DFT results

Compound; Case; Theory; Remark; Thermodynamic energy threshold E_thr at 0 K [eV]
the gas-phase dissociative electron attachment e⁻ + TaCl(OEt) → Ta(OEt)⁻ + Cl; -; B2GP-PLYP-D3(BJ)//ωB97X-D3(BJ); "not checked against measurements; a ground state's spin is unsure"; 5.23
process SF4Cl(g) + e⁻ → SF3Cl(g) + F⁺(g) + 2e⁻; -; B2GP-PLYP-D3(BJ)//ωB97X-D3(BJ); not checked against measurements; 19.18
InHCl + Cl⁻ channel of DEA to gaseous InHCl2; -; B2GP-PLYP-D3(BJ)//ωB97X-D3(BJ); not checked against measurements; 0.35
gas-phase dissociative ionization e⁻ + tBuCOOH → CH3C(CH2)(CH3)C(O)OH + H⁺ + 2 e⁻; parent molecule: pivalic acid; PBE0-D3(BJ)//ωB97X-D3(BJ); -; 17.82
the gas-phase ion-pair formation e⁻ + InMe2Et → InMeEt⁺ + CH3⁻ + e⁻; -; r²SCAN-D4//ωB97X-D3(BJ); not checked against measurements; 8.34
gas-phase dissociative electron attachment e⁻ + Ir(EtCp) → Ir + EtCp⁻; -; B2GP-PLYP-D3(BJ)//ωB97X-D3(BJ); "not checked against measurements; includes a large, rough spin-orbit shift"; 1.42
gas-phase dissociative ionization e⁻ + Hf(NEt2) → Hf⁺ + NEt2 + 2 e⁻; -; r²SCAN-D4//ωB97X-D3(BJ); "not checked against measurements; an atom's spin-orbit lowering may be too small"; 10.35
the gas-phase dissociative ionization e⁻ + AlCl2(NH3) → AlCl2 + NH3⁺ + 2 e⁻; -; PBE0-D3(BJ)//ωB97X-D3(BJ); not checked against measurements; 11.21
ion-pair production in the gas phase (e + AsClBr2 → AsBr2⁺ + Cl⁻ + e); -; r²SCAN-D4//ωB97X-D3(BJ); not checked against measurements; 7.94
e + SO2F2 → O + SOF2+ + 2e (dissociative ionization, gas phase); -; B2GP-PLYP-D3(BJ)//ωB97X-D3(BJ); not checked against measurements; 16.28
gas-phase dissociative ionization e⁻ + nPrCOOH → CH3CH2CHC(O)OH + H⁺ + 2 e⁻; parent molecule: butyric acid; CCSD(T)//ωB97X-D3(BJ); -; 17.61
ion-pair production in the gas phase (e + SnI4 → SnI3⁺ + I⁻ + e); -; B2GP-PLYP-D3(BJ)//ωB97X-D3(BJ); not checked against measurements; 7.02
gas-phase dissociative electron attachment e⁻ + Rh(NMe2)2 → Rh(NMe2) + NMe2⁻; -; r²SCAN-D4//ωB97X-D3(BJ); not checked against measurements; 2.34
gas-phase dissociative ionization e⁻ + GaMe(nBu) → GaMe + nBu⁺ (rearranged) + 2 e⁻; -; ωB97M-V//ωB97X-D3(BJ); not checked against measurements; 8.14
dissociative electron capture by gaseous MoH2Cl3 to give MoHCl3⁻ and atomic hydrogen; -; PBE0-D3(BJ)//ωB97X-D3(BJ); not checked against measurements; -0.58
the gas-phase dissociative electron attachment e⁻ + CS2 → CS⁻ + S; -; ωB97M-V//ωB97X-D3(BJ); not checked against measurements; 4.52
dissociative electron capture by gaseous TaCl2Br to give TaClBr⁻ and atomic chlorine; -; PBE0-D3(BJ)//ωB97X-D3(BJ); "not checked against measurements; a ground state's spin is unsure"; 3.35
gas-phase dissociative electron attachment e⁻ + SiMe3(OCH2CF3) → SiMe2(OCH2CF3) + CH3⁻; -; PBE0-D3(BJ)//ωB97X-D3(BJ); not checked against measurements; 3.91
e + RhF(NH2) → F + Rh(NH2)+ + 2e (dissociative ionization, gas phase); -; r²SCAN-D4//ωB97X-D3(BJ); "not checked against measurements; a ground state's spin is unsure"; 11.84
gas-phase ion-pair formation e⁻ + Al(iPr)Cl2 → AlCl2⁻ + iPr⁺ + e⁻; -; CCSD(T)//ωB97X-D3(BJ); not checked against measurements; 8.23
gas-phase ion-pair formation e⁻ + InCl2(OPh) → InCl2⁻ + OPh⁺ + e⁻; -; B2GP-PLYP-D3(BJ)//ωB97X-D3(BJ); not checked against measurements; 7.47
gas-phase ion-pair formation e⁻ + SnMe(OMe)3 → SnMe(OMe)2⁻ + OCH3⁺ (rearranged) + e⁻; -; ωB97M-V//ωB97X-D3(BJ); not checked against measurements; 7.98
the gas-phase dissociative electron attachment e⁻ + AlBr3(CO) → AlBr2(CO) + Br⁻; -; PBE0-D3(BJ)//ωB97X-D3(BJ); not checked against measurements; 0.85
e + SnBrI3 → I + SnBrI2+ + 2e (dissociative ionization, gas phase); -; PBE0-D3(BJ)//ωB97X-D3(BJ); not checked against measurements; 10.16
gas-phase dissociative ionization e⁻ + ZrF4(SMe2) → ZrF3(SMe2) + F⁺ + 2 e⁻; -; ωB97M-V//ωB97X-D3(BJ); not checked against measurements; 24.17
gas-phase dissociative ionization e⁻ + WCl5(NEtMe) → WCl4(NEtMe) + Cl⁺ + 2 e⁻; -; B2GP-PLYP-D3(BJ)//ωB97X-D3(BJ); not checked against measurements; 15.36
gas-phase dissociative ionization e⁻ + Mo(O)MeCl → Mo(O)Me⁺ + Cl + 2 e⁻; -; ωB97M-V//ωB97X-D3(BJ); not checked against measurements; 12.18
gas-phase dissociative ionization e⁻ + PtMe2(cod) → PtMe(cod)⁺ + CH3 + 2 e⁻; cod: 1,5-cyclooctadiene; ωB97M-V//ωB97X-D3(BJ); not checked against measurements; 8.96
gas-phase dissociative ionization e⁻ + Rh(C5Me5)(cod) → Rh(cod)⁺ + C5Me5 + 2 e⁻; cod: 1,5-cyclooctadiene; r²SCAN-D4//ωB97X-D3(BJ); not checked against measurements; 9.72
e + AlF(OH)2 → F + Al(OH)2+ + 2e (dissociative ionization, gas phase); -; B2GP-PLYP-D3(BJ)//ωB97X-D3(BJ); "not checked against measurements; a structure keeps a stray imaginary mode"; 13.94
gas-phase dissociative electron attachment e⁻ + PhNO2 → C6H4NO2 (SMILES O=[N+]([O-])c1[c]cccc1) + H⁻; parent molecule: nitrobenzene; ωB97M-V//ωB97X-D3(BJ); not checked against measurements; 4.19
dipolar dissociation (DD) channel e⁻ + SiF3(OH) → [OH]⁻ + [SiF3]⁺ + e⁻ (gas phase); -; PBE0-D3(BJ)//ωB97X-D3(BJ); not checked against measurements; 13.36